At the SCAN+rVV10 level, NiAs-type AlAs (P6_3/mmc) shows a DOS within ~0.4 eV of EF of 0.183 states/eV per atom.
At the PBEsol level, F substituting for O (next to 2 Ir) in Y2Ir2O7 (Fd-3m) (1 in 28) shows a DOS within ~0.4 eV of EF of 0.416 states/eV per atom.
At the PET-OMat-S (machine-learned potential) level, orthorhombic AuCu2Zn (Pmmm) shows a lowest optical phonon frequency at Γ (imaginary shown as negative) of 84.36 cm-1.
According to PET-OMAD-S (machine-learned potential), a hexagonal InSn3(0001) slab (P6_3/mmc) (t_film = 10.9 Å) has a surface energy per unit area of 0.38 J/m2.